{"compound": "In₂SrO₄", "space_group": "P2₁/m, no. 11", "method": "DFT (PBEsol)", "max. Γ phonon freq. (computed cell) [cm^-1]": 567.9}
{"compound": "Zn₂MgSeTe₂", "space_group": "I4̄m2, no. 119", "method": "HSE12", "max. Γ phonon freq. (computed cell) [cm^-1]": 302.0}
{"compound": "ordered Sn₀.₂₅Ge₀.₇₅Te", "space_group": "Pm3̄m, no. 221", "method": "r2SCAN meta-GGA", "max. Γ phonon freq. (computed cell) [cm^-1]": 112.5}
{"compound": "KInI2", "space_group": "R3m", "method": "SevenNet-l3i5 (machine-learned potential)", "max. Γ phonon freq. (computed cell) [cm^-1]": 110.1}
{"compound": "WIn₂O₆", "space_group": "P3̄1m, no. 162", "method": "r2SCAN meta-GGA", "max. Γ phonon freq. (computed cell) [cm^-1]": 834.6}
{"compound": "PtCsFrH₂", "space_group": "Cmcm, no. 63", "method": "DFT (PBEsol)", "max. Γ phonon freq. (computed cell) [cm^-1]": 1973, "energy relative to the composition-weighted average of Fr₂PtH₂ and Cs₂PtH₂ in their I4/mmm forms [meV atom⁻¹]": 0.420}
{"compound": "GaTeI", "space_group": "P-1", "method": "r2SCAN+D3(BJ)", "max. Γ phonon freq. (computed cell) [cm^-1]": 258.9}
{"compound": "Ni₂HfSc", "space_group": "Cmmm, no. 65", "method": "PET-OMat-S (machine-learned potential)", "max. Γ phonon freq. (computed cell) [cm^-1]": 230.8}
{"compound": "tetragonal WO₃", "space_group": "P4/ncc, no. 130", "system": "-2% biaxial strain in the (001) plane", "method": "DFT (PBEsol)", "max. Γ phonon freq. (computed cell) [cm^-1]": 1062, "E(ε) − E(0) [meV atom⁻¹]": 5.194, "average in-plane stress (σxx + σyy)/2 (tensile > 0) [GPa]": -3.353}
{"compound": "Cd₄SSeTe₂", "space_group": "Amm2, no. 38", "method": "optB88-vdW", "max. Γ phonon freq. (computed cell) [cm^-1]": 237.5}
{"compound": "AlBiCaO₄", "space_group": "C2/m, no. 12", "method": "r2SCAN meta-GGA", "max. Γ phonon freq. (computed cell) [cm^-1]": 777.7}
{"compound": "TeO2F2", "space_group": "P4/mmm", "method": "r2SCAN+rVV10", "max. Γ phonon freq. (computed cell) [cm^-1]": 982.4}